Ba<sub>3</sub>HfO<sub>5</sub> (space group I4/mcm) was studied in DFT-r2SCAN, where its mass per unit volume equals 6.65 g cm⁻³, its signed distance to the hull of all other phases (positive above) equals 144 meV/atom and its cohesive energy of the solid equals 6.09 eV atom⁻¹.
Within DFT-r2SCAN, VPt<sub>3</sub> (space group P6<sub>3</sub>/mmc) is found to have a mass per unit volume of 17.90 g cm⁻³, a signed distance to the hull of all other phases (positive above) of 25 meV/atom, a cohesive energy of the solid of 5.93 eV atom⁻¹ and a DOS(E<sub>F</sub>) of 1.14 per eV per atom.
Mg2CdO3 (space group C2/m) was studied in r²SCAN+rVV10, where its mass per unit volume equals 5.48 g cm⁻³, its signed distance to the hull of all other phases (positive above) equals 73 meV/atom and its cohesive energy of the solid equals 4.63 eV atom⁻¹.
CrFe<sub>2</sub>Pd<sub>4</sub> (space group C2/m) was studied in DFT-r2SCAN, where its mass per unit volume equals 9.86 g cm⁻³, its signed distance to the hull of all other phases (positive above) equals 11 meV/atom, its cohesive energy of the solid equals 4.31 eV atom⁻¹ and its DOS(E<sub>F</sub>) equals 0.62 per eV per atom.